Calculated properties

Q: What does RPBE on r2SCAN+rVV10 geometries give for a shorted thin-film capacitor of wurtzite-structured ZnO(0001) with O-terminated RuO2(101) as top and bottom electrodes (8 cation planes thick, rutile RuO2 strained to fit the film, abrupt single-domain model) (remark: the same calculation in HSE06 missed its lab check; carriers spilled into the film in r2SCAN+rVV10, so barriers and fields reflect a pinned band edge, not the interface)?
A: The electron injection barrier at the electrode from which the polarization points away is 0.69 eV, the electron Schottky barrier height with polarization pointing toward the interface is -0.44 eV, the hole barrier Φh at the interface with negative bound polarization charge is 0.23 eV and the depth of the valence-band maximum below the electrode Fermi level (P toward the interface) is 1.37 eV.

Task: estimate the BEEF-vdW on rev-vdW-DF2 geometries result for an ordered monolayer of the thiol C8H18S (R-SH → RS* + ½ H2, R = octyl) on bare (100) surface of TiN (remark: this kind of calculation missed its lab check).
Answer: surface coverage that minimizes the energy per molecule (out of 3.2, 3.74 and 4.48) 3.74 molecules/nm²

Task: estimate the r2SCAN+rVV10 result for the reaction 1/2 Br2(g) → Br(surface) on iridium (111) surface, bare before adsorption, with 11.8 × 10¹⁴ Br atoms/cm² adsorbed (lateral cell area of 0.76 nm²) (remark: this method missed its lab check; a rebuilt layer, which a real surface needn't reach).
Answer: ΔEr averaged over coverage from 0 to this value -1.29 eV and average reaction energy from 7.9 per nm² to this coverage -0.44 eV

Q: What does r2SCAN give for the vacancy–gallium complex (V_Al–Ga_Al) in theta-Al2O3 (lowest-energy structure on the migration pathway) (remark: a rival form or path lies close; not checked against measurements)?
A: The lowest diagonal component of the elastic dipole tensor in its principal axes, for charge state -3 and a Fermi level at the valence band edge (positive if it swells the crystal) is -5.8 eV, the middle of the three eigenvalues of the elastic dipole P, charge state q = -3, Fermi level pinned at the VBM, P > 0 for expansion is 9.5 eV and the largest principal value of the elastic dipole tensor in charge state -3 with the Fermi level at the VBM (positive for lattice expansion) is 13.1 eV.

Q: What does r2SCAN+rVV10 give for calcium and tantalum co-doped GaN, hexagonal BN-like polymorph with planarity enforced, 16.7% and 8.33% of cation sites respectively (cell and ions relaxed to zero stress, single Ga36Ca8Ta4N48 SQS cell)?
A: The average Bader charge per Ga atom is 1.66 e, the average Bader charge per Ca atom is 1.43 e, the average Bader charge per Ta atom is 2.52 e and the average Bader charge per N atom is -1.69 e.

Task: estimate the optB88-vdW//rev-vdW-DF2 result for the reaction 2 Ru(CO)5(g) + Si3H8(g) → Ru2Si3(s) + 10 CO(g) + 4 H2(g) (remark: this method missed its lab check, putting depositions too far uphill).
Answer: E_elec(products) − E_elec(reactants) 3.35 eV, free energy change of the reaction at 200 °C, 1 bar of each gas -3.92 eV, free energy change of the reaction at 300 °C, 1 bar of each gas -5.29 eV and free energy change of the reaction at 400 °C, 1 bar of each gas -6.65 eV

Task: estimate the PBEsol on HSE06 geometries result for the carbon–tin complex (C_i–Sn_Si) in diamond cubic Si [Fd-3m, #227] (charge -1, spin 1/2, about Cs symmetry, nucleus: Si with 3 Si at 2.34 to 2.37 Å and 1 Sn at 2.63 Å, 5.78 Å from the atom with the most spin) (remark: probably depends on the cell's size).
Answer: Voronoi spin population of the atom 0.051 electrons

Task: estimate the RPBE on r2SCAN+rVV10 geometries result for one Ga atom on freestanding graphene with a single C vacancy surrounded by 3 substitutional N atoms in place of its rim atoms (remark: the same calculation in r2SCAN+rVV10 missed its lab check).
Answer: adsorption energy at the most stable site, relative to the isolated atom (positive = bound) 3.57 eV, relative energy of the permeation transition state (reference: isolated atom) 0.02 eV, ΔE at the most stable site, relative to an adatom on the defect-free sheet -3.09 eV and energy of the penetration transition state referenced to the adatom on the pristine sheet 0.50 eV

Task: estimate the r2SCAN on r2SCAN+rVV10 geometries result for one Cl2 molecule in Si4O5N2 glass (site of lowest insertion energy in one supercell, nearest atom of the unperturbed glass 2.72 Å from its center, tightest contact Cl–O 2.82 Å) (remark: not checked against measurements; a learned potential made the glass; for the intact gas, which may also react with the glass).
Answer: insertion energy (from the gas phase, negative when bound) 0.55 eV

Task: estimate the RPBE ΔSCF on r2SCAN+rVV10 geometries result for a surface Co atom (bonded to 7 Si, and to C of the adsorbate; 0.2 Å below the adsorbate-free surface's top heavy atom; one of 2 alike) beside reacted Co2(CO)8 (split into 2 × C4CoO4 (on Co and Si)) on bare CoSi2(111) slab whose topmost trilayer is Si–Co–Si (θ = 0.91 nm⁻²) (remark: its lab check passed, but had no case like this; its calibration, in a metal, may not carry over; other products may be lower).
Answer: Fermi-referenced Co 2p3/2 XPS binding energy calibrated to a single measured peak 778.91 eV

Task: estimate the transition-state theory on optB88-vdW//r2SCAN+rVV10 result for the reaction SiMe3(NMe2) → SiMe3* + NMe2* (SiMe3(NMe2) = (dimethylamino)trimethylsilane) on amorphous WO3 with 4.1 OH per nm² (a model of tungsten's native oxide) (1.46 nm² cell, gas at 10 Pa) (remark: r2SCAN+rVV10 missed its lab check on sticking probabilities; one patch of a glass that a learned potential made; with estimated vibrations).
Answer: decadic logarithm of the rate coefficient in s⁻¹ for reaction out of the adsorbed state at 250 °C 4.8

Task: estimate the PBE0-D3(BJ)//ωB97X-D3(BJ) result for the reactant complex of the gas-phase ligand exchange MoHCp(CO)3 + AlH3 → MoH2(CO)3 + AlH2Cp (singlet) (remark: not checked against measurements).
Answer: enthalpy at 298 K with respect to the infinitely separated reactants -47.9 kJ mol⁻¹

Task: estimate the scalar-relativistic r2SCAN result for the Zn–Ir pair (neutral atoms, isolated) (lowest-energy spin-unrestricted solution found).
Answer: expectation value of S² at a separation of 1.4 Å 0.75, expectation value of S² at a separation of 1.5 Å 0.76, expectation value of S² at a separation of 1.6 Å 0.76, expectation value of S² at a separation of 1.8 Å 0.85, expectation value of S² at a separation of 2 Å 3.78 and expectation value of S² at a separation of 2.2 Å 3.78

Task: estimate the optB88-vdW//rev-vdW-DF2 result for SiI2OCH(CH2N(CH3)2)(CH3)(a) fragmentation to SiIOCH(CH2N(CH3)2)(CH3)(a) + I(a) on (111)-oriented NiSi2 with a terminating layer of Si (remark: not checked against measurements).
Answer: surface reaction energy ΔE, each adsorbate in its own cell 0.05 eV

Task: estimate the HSE06 on r2SCAN geometries result for a Zn atom (bonded to 4 O; 3.94 Å from the defect) at an O vacancy holding two H (charge 0; as two H on metals; the missing O was bonded to 1 In, 1 Ga and 1 Zn; nearest metals Ga at 1.9 Å, Zn at 2.3 Å, In at 2.5 Å, Ga at 2.8 Å and Ga at 3.1 Å) in InGaZnO4 in the amorphous phase (remark: such values missed their lab check; a learned potential made the glass; includes a lasting rearrangement of the glass; the sign means little, as η is near 1).
Answer: C_Q(⁶⁷Zn) -16.6 MHz

Task: estimate the r2SCAN-D4//PBE0-D3(BJ) result for the gas-phase reaction Al(N(CH3)2)2(Me-amd) → Al(N(CH3)2)2 + Me-amd (Me-amd: N,N'-dimethylacetamidinate) (remark: not checked against measurements).
Answer: ΔrH(298 K) 459.0 kJ mol⁻¹